First-principles data

formula & symmetry & system & method & cell volume per atom [A^3/atom] \\
\hline
Sb$_{4}$As$_{2}$Te$_{3}$ & R$\bar{3}$m & - & r2SCAN+D4 & 30.1 \\
CuMg$_{3}$SbF$_{5}$ & P1 & - & r2SCAN+rVV10 & 13.2 \\
La5P3Te & R3m & - & HSE06 & 31.3 \\
W$_{3}$N$_{5}$ & Cm & - & r2SCAN & 10.4 \\
Cu$_{4}$CoSc$_{2}$AlF$_{24}$ & P2/m & - & r2SCAN+U & 16.4 \\
BaLaV$_{4}$As$_{4}$ & P4/mmm & - & r2SCAN & 20.9 \\
Zn$_{3}$SnO$_{5}$ & P6$_{3}$/mmc & no spin & r2SCAN & 12.1 \\
TiTl2 & R-3m & - & optB86b-vdW & 22.7 \\